DFT results

Formula & Symmetry & System & Theory & Remark & Result \\
\hline
Co6MoSi6 & P6/mmm & - & GGA-PBE & - & unit-cell edge length a 4.833 Å; c-axis lattice parameter 7.481 Å; D$_{calc}$ 6.782 g/cc; average nearest-neighbor distance 2.363 Å; separation of the closest pair of atoms 2.333 Å \\
Li$_3$Ag$_2$ & P4/mmm & (110) facet, thickness t = 6.7 Å & GGA-PBEsol & - & surface energy γ 0.72 J/m^2 \\
Cd3CoSe4 & Amm2 & - & optB88-vdW & - & net spin moment 0.38 μB/atom \\
ordered SnS$_{1.5}$Se$_{0.5}$ & Pm & two-dimensional crystal, layer number N = 1 & HSE06@PBE & doubtful & EA 5.14 eV \\
BaAu$_2$PbO$_4$ & C2/m & (010) facet, thickness t = 9.5 Å & r²SCAN & doubtful: it includes the strain energy of another functional's geometry & surface energy γ 0.42 J/m^2 \\
hexagonal La2O3 & P-3m1 & (0001) surface, 12.4 Å film & GGA-PBE & - & average nearest-neighbor distance 2.436 Å; slab thickness between the outermost nuclei 10.47 Å; separation of the closest pair of atoms 2.356 Å \\
Hf$_3$Nb$_2$CN$_4$ & R$\bar{3}$m & neutral vacant N site ($\mathrm{Va_{N}}$) (next to 3 Hf and 3 Nb), 40 atoms per supercell & GGA-PBEsol & - & mean outward displacement of first-shell atoms from the defect site 0.019 Å; maximum atomic displacement in the host lattice 0.061 Å \\
Ta3W4Mo & Pmm2 & - & PET-OMat-S (machine-learned potential) & - & formation energy per atom 0.06 eV per atom \\
TiCrO$_4$ & Pmn2$_1$ & (100) facet, thickness t = 5.8 Å & GGA-PBEsol & - & net spin moment 0.33 μB/atom \\
ordered Hf$_{0.5}$Zr$_{0.5}$N & P$\bar{6}$m2 & neutral Hf-on-Zr antisite defect ($\mathrm{Hf_{Zr}}$), 36 atoms per supercell & GGA-PBEsol & - & electronic DOS in a window of about ±0.4 eV centered on the Fermi energy 0.247 states/eV per atom \\
B20 CoSi & P2$_1$3 & neutral H in an interstitial position ($\mathrm{H_{i}}$), Si-rich case, periodic cell with 32 atoms & PET-OMat-S (machine-learned potential) & - & ΔE$_f$ 1.00 eV \\
CaGeSi & Cm & As substituting for Si, 1 in 12 & r²SCAN & doubtful: it includes the strain energy of another functional's geometry & substitutional energy -0.19 eV \\